Task: estimate the PBEsol result for hexagonal LaCd2 (space group P6/mmm, No. 191).
Answer: atomic volume 25.3 Å³ per atom